{"formula": "clean W(110) vs. amorphous SiO₂ with 4.1 OH/nm²", "case": "initial uptake of bis(cyclopentadienyl)dimethylhafnium after the inhibitor bis(dimethylamino)dimethylsilane (100 Pa; a full layer wherever it stays), precursor at 10 Pa", "xc": "transition-state theory on rev-vdW-DF2//r2SCAN+rVV10 (no better than guessing on published processes)", "remark": "this method missed its lab check on sticking probabilities; first steps on ideal surfaces, not a film's selectivity; one patch of a glass that a learned potential made; the limits are for a further step that takes 1 s or no time; the slab has a lower form; this approach missed its lab check on selectivity; uptake on SiO2 is rough; uptake on W(110) is rough", "lower limit of log10 of the uptake-rate ratio W(110)/SiO₂ at 150 °C": -12.4, "lower limit of log10 of the uptake-rate ratio W(110)/SiO₂ at 250 °C": -12.7, "upper bound on log10 of the uptake-rate ratio, W(110) to SiO₂, at 150 °C": -6.6, "upper bound on log10 of the uptake-rate ratio, W(110) to SiO₂, at 250 °C": -5.6}